Computed values

Ba2Sr3Ta4O15 in P3m1 by HSE (remark: doubtful: the cell and its end members may not have kept one structure) → enthalpy of mixing ΔH_mix from the P-3m1 end members Ba5Ta4O15 and Sr5Ta4O15 2.957 meV per atom